Computed values

| compound | symmetry | system | functional | remark | result |
|---|---|---|---|---|---|
| AgCuAl3 | P-3m1 | (10-10) surface, 11.0 Å film | r2SCAN+SOC | - | workfunction 4.57 eV |
| TaAl | P6_3/mmc | neutral Ta antisite on the Al site, supercell size: 36 atoms, chemical potential limit: Ta-rich | PET-OMAD-S (machine-learned potential) | - | E_form 0.49 eV |
| BC8 elemental silicon | - | Mo at a substitutional site, 1/64 substitution | r2SCAN | doubtful: the moment doesn't fit the electron count, so bands are partly filled on this k-mesh | total magnetization of the cell 1.887 μ_B; largest single-site spin moment (m_max) 1.284 μ_B |
| In8As7Sb | R3 | - | r2SCAN | - | theoretical HOMO-LUMO gap 0.023 eV |
| TiPtGa | P6_3/mmc | Zr atom occupying a Ti lattice site, 1/12 substitution | PBEsol | - | density of electronic states g(E) within roughly 0.4 eV on either side of the Fermi level 0.639 states/eV per atom |
| Pd2AgSn | P4/mmm | neutral Pd antisite on the Sn site, 32-atom host supercell, chemical potentials taken from the elemental phases | optB88-vdW | doubtful: it includes the strain energy of another functional's geometry | E_form -0.66 eV |
| CoCu5Sn6 | R-3 | Mn atom occupying a Cu lattice site (site 1 of 3), 1/20 substitution | r2SCAN | doubtful | DOS spin polarization near EF -3.25 %; total magnetization of the cell 4.159 μ_B |
| Ba3CaSn2Sb4 | C2 | - | HSE06 | - | density of electronic states g(E) within roughly 0.4 eV on either side of the Fermi level 0.313 states/eV per atom |
| PbSnS2 | C2/m | (010) surface, 6.2 Å film | PBEsol | - | ionization potential 4.09 eV |
| Sc2O2ClBr | - | Te atom occupying a Br lattice site in a sheet, 1/4 substitution | PBEsol | - | energy of substitution 3.03 eV |
| Hf3S2SeTe3 | Cm | - | r2SCAN+D3(BJ) | - | cell parameter a 14.91 angstrom; b-axis lattice constant 3.815 angstrom; c-axis lattice parameter 9.150 angstrom |
| LaScPd2Ga2(10-10) surface | P-3m1 | film 7.7 angstroms in thickness | r2SCAN | - | density of electronic states g(E) within roughly 0.2 eV on either side of the Fermi level 0.785 states/eV per atom |
| CsSnF2Br(010) surface | Cm | film 3.6 angstroms in thickness | BEEF-vdW | doubtful: it includes the strain energy of another functional's geometry | E_surf 0.16 J/m² |
| ScNiNO | Pmmm | neutral vacancy on the O sublattice, supercell size: 32 atoms | r2SCAN | - | total magnetization of the cell 0.000 μ_B; largest single-site spin moment (m_max) 1.532 μ_B |
| GaAlS3 | Cmc21 | - | r2SCAN | - | harmonic mean of the directional hole effective masses 1.357 mₑ |
| CaFe2Si2(101) surface | I4/mmm | film 3.6 angstroms in thickness | LDA | doubtful: it includes the strain energy of another functional's geometry | E_surf 2.12 J/m² |